ordered InAlAs$_{0.5}$P$_{0.5}$Bi (#35) by PET-OMat-S (machine-learned potential) → InAlAsBi–InAlPBi mixing energy (Pmm2 endmembers as reference) 0.562 meV per atom